GaZn₂InSr [Imm2, No. 44] by GGA-PBEsol (remark: without LO-TO splitting) → highest-frequency Γ mode without LO–TO splitting 210 cm^-1
Y₄SeS₃Te₂ [C2, No. 5] by GGA-PBEsol → polycrystalline longitudinal sound velocity 4.210 km s⁻¹, polycrystalline transverse sound velocity 2.289 km s⁻¹, Debye temperature from elastic constants 245.8 K
Sr₂OTe [P4/nmm, No. 129] by GGA-PBEsol → lowest zone-centre optic mode frequency (negative when imaginary) 47.72 cm^-1, orientationally averaged electronic relative permittivity εr,∞ 5.404, isotropically averaged refractive index n(λ → ∞) 2.325, signed birefringence (nε − nω) -0.109
Mg2Hg2Se3S [Pm] by PET-OMAD-S (machine-learned potential) → polycrystalline transverse sound velocity 1.537 km s⁻¹, Debye temperature from elastic constants 173.2 K